crystal  space group  system  method  remark  result
Y3Se2  R-3c  (10-11) surface, 11.3 Å film  r2SCAN  -  surface energy γ 0.85 J m⁻²
trigonal Zr4Sb2AsP  P-3m1  neutral As monovacancy, 32-site supercell, all Δμ = 0 relative to the elemental phases  MACE-MPA-0 (machine-learned potential)  -  defect formation energy 3.51 eV
hexagonal SrPt3Ga2  P6/mmm  neutral Sr monovacancy, 36 atoms/cell  HSE06  -  electronic density of states near the Fermi level (within about 0.4 eV) 0.251 states/eV per atom
tetragonal Sr2AuGa4Ge3  P-4m2  neutral interstitial Xe, 40-site supercell, all Δμ = 0 relative to the elemental phases  vdW-DF2  doubtful: it includes the strain energy of another functional's geometry  defect formation energy 7.08 eV
tetragonal Hf2Ti4In2C  I4/mmm  neutral Hf interstitial, 36 atoms/cell  r2SCAN  -  max. displacement of host atoms 1.546 Å
L12 NbRu3  Pm-3m  Si incorporated on the Nb sublattice, x_Si = 25%  rSCAN  -  electronic density of states near the Fermi level (within about 0.4 eV) 1.014 states/eV per atom
monoclinic CdSnAsSb(010) surface  Cc  film thickness 13.4 Å  HSE06  -  theoretical Eg (direct) 1.007 eV
ScMnGe  P4/nmm  -  HSE06  -  net magnetic moment μ 1.24 μB/atom
cubic MgRhSb(110) surface  F-43m  film thickness 6.6 Å  HISS  -  work function Φ 4.31 eV
trigonal Zn8SSe7  P3m1  neutral Zn monovacancy (site 8 of 8), 48-site supercell, all Δμ = 0 relative to the elemental phases  MS0  doubtful: it includes the strain energy of another functional's geometry  defect formation energy 3.90 eV
Sr2Sc2O5  C2/m  -  PBEsol  -  enthalpy of formation -3.22 eV per atom
tetragonal Ga2Te3  I41md  As incorporated on the Te sublattice (2-fold site), 1-in-18 replacement  r2SCAN  -  total spin moment per cell 1 μB; maximum site-projected spin moment 0.435 μB
rhombohedral InGa3Al4P8  R3m  neutral Ga on the Al site (site 1 of 4), 48-site supercell, all Δμ = 0 relative to the elemental phases  r²SCAN+rVV10  -  defect formation energy 0.46 eV
Ba2Cu2SSe2  C2/m  neutral Se-on-S antisite, 28-atom cell, from the pure elements  PBEsol  -  defect formation energy 0.56 eV
hexagonal Ti4C2PSe  P-6m2  neutral P on the Se site, 32-site supercell, all Δμ = 0 relative to the elemental phases  r2SCAN  -  defect formation energy 0.41 eV
orthorhombic Pd3B  Pnma  Co incorporated on the Pd sublattice (14-fold site), 1-in-24 replacement  r2SCAN  -  length of lattice vector a 5.470 Å; b 7.605 Å; unit-cell parameter c 4.856 Å; average of the 2 shortest interatomic distances from the doping site 2.160 Å; relative change in volume per atom -0.669 %
tetragonal Np2Se5(001) surface  P42/nmc  film thickness 10.3 Å  HSE06  doubtful: the k-mesh, or the interpolation on it, may be too coarse  net magnetic moment μ 0.98 μB/atom
InAl4P4As  Imm2  -  HSE06  -  theoretical band gap 1.92 eV
orthorhombic V2P  Pnma  Mo incorporated on the vanadium sublattice (13-fold site), 1-in-16 replacement  PBEsol  -  electronic density of states near the Fermi level (within about 0.4 eV) 0.827 states/eV per atom
tetragonal YRuSi(100) surface  P4/nmm  film thickness 18.7 Å  PBEsol  -  work function Φ 3.81 eV
tetragonal TiNb7(100) surface  I4/mmm  film thickness 9.2 Å  r²SCAN+SOC  doubtful: it includes the strain energy of another functional's geometry  surface energy γ 2.16 J m⁻²
UBi2O6  P-3m1  (11-20) surface, 5.8 Å film  r²SCAN+D4  -  CBM depth below vacuum 4.07 eV
Ni3SnSe4  Amm2  -  r2SCAN  -  length of lattice vector a 3.839 Å; b 7.951 Å; unit-cell parameter c 10.94 Å; mass density 6.071 g/cm^3; avg. NN distance rNN 2.357 Å; average bond length from Sn to its 4 closest atoms 2.613 Å
tetragonal PdAg2(001) surface  I4/mmm  film thickness 11.8 Å  PET-OMAD-S (machine-learned potential)  -  surface energy γ 1.14 J m⁻²